Crystal, Space group, System, Functional, Remark, Energy of formation [eV/atom]
Hf2ZrTaW4Si4, Amm2, 1 + 1 superlattice, DFT-HSE06, -, -0.4
Ti₂Co₄IrPt, P4/mmm, periodic 1/1 multilayer, RPA@PBEsol, doubtful: it includes the strain energy of another functional's geometry, -0.4